Computed values

tetragonal Ag<sub>3</sub>H<sub>2</sub>F (I4/mmm, tetragonal) | DFT (PBEsol) | computed energy band gap: 0.36 eV
Sc2Ga3N5 (Imm2), on the lattice of Sc2Al3N5 | hybrid DFT (HSE06) | computed energy band gap: 3.65 eV
cubic Cu<sub>6</sub>AsN (Fm-3m, cubic) | hybrid DFT (HSE06) | computed energy band gap: 1.70 eV
cubic TiVMoPt (F-43m, cubic) | SG4 | computed energy band gap: 0.00 eV